First-principles data

At the transition-state theory on optB88-vdW//r²SCAN+rVV10 level, the reaction O-H* + HfCp(OMe)3 → O-Hf(C5H5)(OMe)2* + MeOH (HfCp(OMe)3 = (cyclopentadienyl)trimethoxohafnium) on methyl-terminated amorphous SiO2 with residual OH (2.8 Si-CH3 and 1.4 OH per nm²), a model of SiOCH (surface cell area 1.45 nm², p = 10 Pa) (remark: r2SCAN+rVV10 missed its lab check on sticking probabilities; one patch of a glass that a learned potential made; the slab may have a lower form) shows a log10 of the net rate per site in s⁻¹, ignoring competing reactions (150 °C) of 4.1, a log10 of the net rate per site in s⁻¹, ignoring competing reactions (250 °C) of 4.1, a log10 of the net rate per site in s⁻¹, ignoring competing reactions (350 °C) of 3.5 and a log10 of the net rate per site in s⁻¹, ignoring competing reactions (450 °C) of 2.5.